Within r²SCAN, AgCu₂PdSc₄ [#166] is found to have a nearest neighbours (Sc–Pd) of 2.79 Å, a nearest neighbours (Sc–Cu) of 2.82 Å and a nearest neighbours (Sc–Ag) of 2.88 Å.
La6Pd13Zn4 [Im-3m] was studied in r²SCAN, where its energy of formation equals -0.83 eV per atom.
Within r2SCAN+rVV10, Gd2TeI2 [R-3m] is found to have an energy of formation of -1.53 eV per atom.
Within r²SCAN, BiRh₂Y₅ [#140] is found to have a site moments (Rh) of 0.04 μB.
C19H16F4O [P-1] was studied in r2SCAN + SOC, where its valence spin splitting equals 0.00 meV, its valence spin splitting coefficient α equals 0.00 eV Å, its conduction spin splitting equals 0.00 meV and its conduction spin splitting coefficient α equals 0.00 eV Å.
Within HSE06, Cs2KSnSb2 [Ibam] is found to have a theoretical band gap of 0.00 eV.
IrNiMg₄ [#123] was studied in r²SCAN, where its log moment slope with log volume equals 5.55 and its hydrostatic bulk modulus equals 64.0 GPa.
LaY2Al9 [R-3m] was studied in r²SCAN, where its volume equals 19.9 Å³ per atom.